DFT results

| Formula | Space group | Theory | r2SCAN+SOC band gap [eV] |
|---|---|---|---|
| CsCd4Sb3 | R-3m | r²SCAN with spin-orbit coupling | 0.00 |
| BiTeI | P3m1 | r²SCAN with spin-orbit coupling | 0.36 |
| hexagonal Bi₂Ge₂Te₅ | - | r²SCAN with spin-orbit coupling | 0.10 |
| rock-salt SnS | - | r²SCAN with spin-orbit coupling | 0.16 |